Within PBE, IrBiBa₂O₆ (R3̄) is found to have a heat of formation of -1.71 eV/atom.
Within r2SCAN+rVV10, CsRb2TaTe5 (Cm) is found to have a heat of formation of -0.80 eV/atom.
Within LDA, Cr3RhN (Pm-3m) is found to have a heat of formation of -0.41 eV/atom.
ordered Sr₀.₇₅Ca₁.₂₅Bi (P4mm) was studied in r²SCAN, where its heat of formation equals -0.98 eV/atom.
Within PBEsol, Pb₅TlMg₁₃ (P3m1) is found to have a heat of formation of -0.06 eV/atom.
Mo3S4 (P21/m) was studied in r²SCAN, where its heat of formation equals -0.69 eV/atom.
Within r²SCAN, U2Ni2Sn (P4/mbm) is found to have a heat of formation of -0.27 eV/atom.
Within r²SCAN, CdNi(CN)4 (I4/mmm) is found to have a heat of formation of 0.31 eV/atom.
In experiments on Ag2S (P21/c), the formation enthalpy is -7.6 kcal/mol, or -0.11 eV/atom (298 K). Within r2SCAN+D4, Ag2S (Cmcm) is found to have a heat of formation of -0.06 eV/atom.
Within r²SCAN, Cu₂Mn₂SbP (P4mm) is found to have a heat of formation of -0.15 eV/atom.
Within PBE, rhodium diarsenide (P2₁/c) is found to have a heat of formation of -0.50 eV/atom.
Within r²SCAN, lithium barium phosphate (P6₃) is found to have a heat of formation of -2.93 eV/atom.
Within rev-vdW-DF2, Pt₂TeCl₂ (Imm2) is found to have a heat of formation of -0.34 eV/atom.
InGeTe₃ (R3̄) was studied in r2SCAN+rVV10, where its heat of formation equals -0.27 eV/atom.
Cd₄Sr (I4/mmm) was studied in r²SCAN, where its heat of formation equals -0.24 eV/atom.
Hf9Os8Pd2 (I4/mmm) was studied in PBE, where its heat of formation equals -0.67 eV/atom.
PdCd₃RbO₅ (P2/m) was studied in r²SCAN, where its heat of formation equals -1.05 eV/atom.
NbCu₄S₄Cl (I4̄) was studied in r2SCAN+rVV10, where its heat of formation equals -0.64 eV/atom.
Within r2SCAN+U, Mo₂KCsF₆ (F4̄3m) is found to have a heat of formation of -2.47 eV/atom.
Within r²SCAN, ReMgO₃ (R3̄) is found to have a heat of formation of -2.07 eV/atom.
HfMoO₇Te (P3m1) was studied in r²SCAN, where its heat of formation equals -2.26 eV/atom.
CrK₃Se₄ (Fmm2) was studied in r²SCAN, where its heat of formation equals -1.01 eV/atom.
Within r2SCAN+U, Sn₂PdFeO₆ (Cmmm) is found to have a heat of formation of -1.55 eV/atom.
Cs₂NaCmBr₆ (Fm3̄m) was studied in r2SCAN+rVV10, where its heat of formation equals -2.05 eV/atom.
Nb₂Ta₃ZrN₃ (Cm) was studied in PBE, where its heat of formation equals -0.99 eV/atom.
Li2TcBr6 (C2/m) was studied in r2SCAN+rVV10, where its heat of formation equals -1.06 eV/atom.
CuLiSbO₄ (P2/c) was studied in r2SCAN+D4, where its heat of formation equals -1.48 eV/atom.
cobalt(II) chromate (I4̄) was studied in r²SCAN, where its heat of formation equals -1.58 eV/atom.
LiMnNi2 (Fm-3m) was studied in r²SCAN, where its heat of formation equals -0.08 eV/atom.
Measurements on CoO (Fm-3m) find a formation enthalpy of -237.9 kJ/mol, or -1.233 eV/atom. Within r2SCAN+U, cobalt monoxide (Pm3̄n) is found to have a heat of formation of -1.13 eV/atom.
Within PBE, beta-iron tetraphosphide (C2/c) is found to have a heat of formation of -0.41 eV/atom.
CsSbP₂O₈ (P3̄) was studied in r2SCAN+rVV10, where its heat of formation equals -2.23 eV/atom.